With r²SCAN, we obtain for YAlTe3 (P2_1/m) an electron effective mass of 0.41 m0.
With GGA-PBEsol, we obtain for CuCo3Pt2 (P2/m) a V/N of 12.3 Å³/atom.
Calculations on Pb3HgSnS5 (R3m) with HSE yield a heat of formation of -0.41 eV atom⁻¹.
Calculations on MgCdGe2As4 (I-4) with GGA-PBEsol (remark: without LO-TO splitting) yield a maximum zone-center phonon frequency (no LO-TO splitting) of 290 cm⁻¹.